[LDA] Ba3O6V (Cmc21), point defect Cs_Ba (7-fold site), 16.7% Cs (remark: doubtful: the cells may differ in a second way, such as a distortion that only some of them made, so their differences needn't come from the stated change): net spin moment of the cell = 1 μB